Simulation summary

* amorphous SiO2 with 1.4 free OH groups per nm², one impact of a neutral 15 eV Ar atom, incident along the normal, aimed at a point 0.1 Å from the middle of the widest gap between the top atoms, on a line that passes 0.78 Å from O 3.4 Å below the top and 1.48 Å from Si 3.7 Å below the top, slab at 0 K: r2SCAN molecular dynamics (remark: not checked against measurements; one trajectory, not a mean; a learned potential made the glass) number of slab bonds that remain broken 0.00
* clean (111)-oriented platinum surface, one impact of a neutral 6.8 eV Xe atom, θ_i = 45° from the normal, impact parameters b_1 = 1.08 Å and b_2 = 1.87 Å (both top-layer Pt), T_s = 0 K: r2SCAN molecular dynamics (remark: not checked against measurements; one trajectory, not a mean) number of slab bonds that remain broken 0.00
* clean monoclinic HfO2(-111) surface, one impact of a neutral 5 eV F atom, incident along the normal, aimed at a point 0.1 Å from the highest Hf atom, on a line that passes 1.69 Å from O at the top and 0.10 Å from Hf 0.9 Å below the top, slab at 0 K: r2SCAN molecular dynamics (remark: not checked against measurements; one trajectory, not a mean) number of slab bonds that remain broken 0.00
* bare Cu(111), one impact of a neutral 15 eV Ar atom, incident along the normal, aimed at a point 0.1 Å from the highest Cu atom, on a line that passes 0.10 Å from Cu at the top and 1.36 Å from Cu 2.1 Å below the top, slab at 0 K: PBEsol molecular dynamics (remark: not checked against measurements; one trajectory, not a mean) number of slab bonds that remain broken 0.00
* Si(100)-2×1 fully covered by F-Si-Si-F dimers, one impact of a neutral 25 eV H atom, incident along the normal, on a line that passes 1.31 Å from Si 2.5 Å below the top and 0.63 Å from Si 3.9 Å below the top, slab at 0 K: r2SCAN molecular dynamics (remark: not checked against measurements; a longer run might end differently; one trajectory, not a mean) number of slab bonds that remain broken 0.00
* (0001) facet of a graphite crystal, one impact of a neutral 42 eV Ar atom, incident along the normal, on a line that passes 0.08 Å from C at the top and 1.36 Å from C at the top, slab at 0 K: r2SCAN molecular dynamics (remark: not checked against measurements; one trajectory, not a mean) number of slab bonds that remain broken 0.00
* Si3N4 (amorphous, rearranged, with NH2 and NH), one impact of a neutral 25 eV Ar atom, incident along the normal, aimed at a point 0.1 Å from the highest Si atom, on a line that passes 0.60 Å from H 0.7 Å above the top and 0.66 Å from N at the top, slab at 0 K: r2SCAN molecular dynamics (remark: not checked against measurements; a longer run might end differently; one trajectory, not a mean; a learned potential made the glass) number of the slab's bonds left broken (between the atoms that remain, after relaxing) 4, number of new bonds in the slab (between the atoms that remain, after relaxing) 5
* clean (100)-oriented tungsten surface, one impact of a neutral 15 eV He atom, incident along the normal, on a line that passes 0.77 Å from W at the top and 1.23 Å from W 1.5 Å below the top, slab at 0 K: r2SCAN molecular dynamics (remark: not checked against measurements; one trajectory, not a mean) number of slab bonds that remain broken 0.00
* Mo(110), with half a layer of O in threefold hollows (2×1), one impact of a neutral 25 eV Ar atom, incident along the normal, aimed at a point 0.1 Å from the highest Mo atom, on a line that passes 1.77 Å from O 1.1 Å above the top and 1.78 Å from O 1.1 Å above the top, slab at 0 K: r2SCAN molecular dynamics (remark: not checked against measurements; one trajectory, not a mean) number of slab bonds that remain broken 0.00